Within r2SCAN, Pd2ZrMg [Fm-3m, no. 225] is found to have a D_calc of 7.88 g cm⁻³, an energy above the convex hull of competing phases of -2 meV atom⁻¹, a cohesive energy (E_coh) of 4.60 eV per atom and a density of states at the Fermi level of 0.59 per eV per atom. Be3NbN3 [P-6m2] was studied in r2SCAN, where its D_calc equals 4.85 g cm⁻³, its energy above the convex hull of competing phases equals 23 meV atom⁻¹ and its cohesive energy (E_coh) equals 5.83 eV per atom. Within PBE, Pr2O5C [Ama2, no. 40] is found to have a D_calc of 5.44 g cm⁻³ and an energy above the convex hull of competing phases of -161 meV atom⁻¹. Within rev-vdW-DF2, PdS6Br2 [P-1] is found to have a D_calc of 3.59 g cm⁻³ and an energy above the convex hull of competing phases of 15 meV atom⁻¹. MoIrPt [Pnma] was studied in r2SCAN, where its D_calc equals 18.04 g cm⁻³, its cohesive energy (E_coh) equals 6.46 eV per atom and its density of states at the Fermi level equals 0.639 per eV per atom. Within PBE, AlNiHf [P-62m, no. 189] (no spin) is found to have a D_calc of 9.28 g cm⁻³, a cohesive energy (E_coh) of 5.51 eV per atom and a density of states at the Fermi level of 0.39 per eV per atom. Within r2SCAN, Th2Ho2SiSe3 [P4/mmm, no. 123] is found to have a D_calc of 8.71 g cm⁻³, an energy above the convex hull of competing phases of 65 meV atom⁻¹ and a density of states at the Fermi level of 0.52 per eV per atom. Within r²SCAN+rVV10, Sn2MoNb4Ta [P-4m2, no. 115] is found to have a D_calc of 10.18 g cm⁻³, a cohesive energy (E_coh) of 6.27 eV per atom and a density of states at the Fermi level of 1.05 per eV per atom.